Calculated properties

* adsorbed ruthenium cluster of 4 atoms on clean α-MoO₃(010), unreacted with the surface: PBEsol (remark: the same calculation in r2SCAN+rVV10 missed its lab check; an atom lies within the surface) energy of the heaped or upright form less the flat-lying form 1.34 eV